First-principles data

| formula | space group | theory | ρ [g cm⁻³] | ΔE vs. competing phases [meV atom⁻¹] | cohesive energy [eV per atom] |
|---|---|---|---|---|---|
| HgMg2Se3 | Cc, No. 9 | DFT-r2SCAN | 4.93 | 14 | 2.97 |